{"compound": "tetragonal C4NbTa4", "space_group": "I4/m, no. 87", "method": "DFT-PBEsol", "mass per unit volume [g/cm3]": 13.34, "formation energy with respect to competing phases [meV per atom]": 11, "DOS(EF) [per eV per atom]": 0.34}
{"compound": "orthorhombic CuSrTe3Y", "space_group": "Cmcm, no. 63", "system": "(130) surface", "method": "r2SCAN+rVV10", "surface energy σ [J/m²]": 0.52}
{"compound": "monoclinic B16Co7GeO32", "space_group": "C2, no. 5", "method": "r2SCAN+U", "ΔHf [eV/atom]": -2.23}
{"compound": "tetragonal CaP2Pd2", "space_group": "I4/mmm, no. 139", "method": "DFT-r2SCAN", "mass per unit volume [g/cm3]": 6.27, "formation energy with respect to competing phases [meV per atom]": -2, "cohesive energy [eV/atom]": 4.34, "DOS(EF) [per eV per atom]": 0.35}
{"compound": "cubic Mg3S4Zn", "space_group": "P-43m, no. 215", "method": "r2SCAN, averaged at 300 K, over all directions", "average effective mass of holes [m_e]": 1.37}
{"compound": "ruarsite (AsRuS)", "space_group": "P21/c, no. 14", "measured": "optical gap = 1.2 eV (arsenopyrite type, 298 K, approximate, diffuse reflectance)", "method": "G0W0 with spin-orbit coupling", "theoretical bandgap [eV]": 1.33}
{"compound": "rhombohedral Ir2Pd3", "space_group": "R-3m, no. 166", "method": "DFT-r2SCAN", "modulus of elasticity in shear [GPa]": 100, "Young's modulus of elasticity [GPa]": 264}
{"compound": "C-type lanthanum sesquioxide", "system": "Ga_{La} center", "method": "r2SCAN, against HSE06's band edges", "donor depth below Ec [eV]": 3.89, "acceptor level above the VBM [eV]": 3.96, "deepest defect level measured from the nearest band edge [eV]": 1.04}
{"compound": "SrCaO2", "space_group": "I41/amd", "method": "DFT-r2SCAN", "magnetization M [μ_B/atom]": 0.00}
{"compound": "monoclinic AgO8V3", "space_group": "P21/m, no. 11", "method": "DFT-r2SCAN", "magnetization M [μ_B/atom]": 0.00}
{"compound": "orthorhombic Cd2MgO3", "space_group": "Cmc21, no. 36", "system": "(100) surface, sites: 1", "method": "RPA, on RPBE's structures", "E_ads(H) from the RPA [eV]": -0.12}
{"compound": "Al2Mo3O12", "space_group": "Pbcn", "method": "DFT-HSE06", "theoretical minimum direct band gap [eV]": 5.34, "theoretical E_gap with SO coupling [eV]": 5.28}
{"compound": "orthorhombic BiS3Sc", "space_group": "Pnma, no. 62", "system": "(001) surface, against: Si", "method": "band alignment in G0W0 (on r2SCAN's bands)", "G0W0 ionization potential [eV]": 6.82, "depth of the G0W0 quasiparticle conduction band edge below the vacuum level [eV]": 4.45, "G0W0 electron injection barrier from Si at the most stable facet [eV]": 0.17, "G0W0 hole injection barrier from silicon at the most stable surface [eV]": 0.88, "minimum band offset relative to Si (G0W0) [eV]": 0.17}
{"compound": "orthorhombic CaMg2Rh", "space_group": "Pnma, no. 62", "system": "(010) surface", "method": "DFT-r2SCAN", "WF [eV]": 3.26}
{"compound": "rhombohedral Fe3GaLi4O8", "space_group": "R-3m, no. 166", "method": "r2SCAN+U+rVV10", "ΔHf [eV/atom]": -2.00}
{"compound": "rhombohedral Al9ErNi3", "space_group": "R32, no. 155", "method": "DFT-r2SCAN", "remark": "4f levels left out", "theoretical bandgap [eV]": 0.00}
{"compound": "Co6Al19", "space_group": "C2/m", "system": "interstitial Br", "method": "DFT-r2SCAN", "remark": "with one Al atom pushed out of its site", "relaxation volume of one Br interstitial [Å3]": 13.9}
{"compound": "orthorhombic LaInO3", "space_group": "Pnma", "method": "DFT-r2SCAN", "remark": "without LO-TO splitting", "top zone-centre optical mode [1/cm]": 611}
{"compound": "tetragonal Al2BaSi2", "space_group": "I4/mmm, no. 139", "method": "DFT-r2SCAN", "degree of current spin polarization (negative when minority-spin dominated) [%]": 0.00, "ωp,min over all directions [eV]": 2.76, "intraband plasma frequency maximised over crystal directions [eV]": 3.00, "ρ × λ [10⁻¹⁶ Ω m²]": 38.4, "resistivity–mean free path product along the most favorable axis [10⁻¹⁶ Ω m²]": 37.1, "ρλ along the worst axis [10⁻¹⁶ Ω m²]": 41.4}
{"compound": "M-type lutetium orthotantalate", "space_group": "C2/c, no. 15", "method": "DFT-HSE06", "theoretical bandgap [eV]": 5.75}
{"compound": "Co3N", "space_group": "P6322", "system": "dilute Cu solute", "method": "DFT-r2SCAN", "dissolution energy of copper [eV]": 0.43, "heat of solution of copper at its solubility limit [eV]": 0.43, "volume change per Cu solute atom [Å3]": 0.9, "ΔH_sol(saturation) − ΔH_sol(elemental reference) [eV]": 0.00}
{"compound": "rhombohedral Ba2HgO3", "space_group": "R-3m, no. 166", "system": "(10-14) surface", "method": "DFT-r2SCAN", "surface energy σ [J/m²]": 0.33}
{"compound": "Mg3Ag7In2", "space_group": "I4/mmm", "system": "elements: Ag and Mg", "method": "DFT-r2SCAN", "lowest E_f(Ag_Mg + Mg_Ag) [eV]": 0.13}
{"compound": "Sc5AsS4", "space_group": "Immm", "system": "(010) surface", "method": "DFT-r2SCAN", "adsorption energy of the undissociated NH3 molecule with the r²SCAN meta-GGA [eV]": -0.93}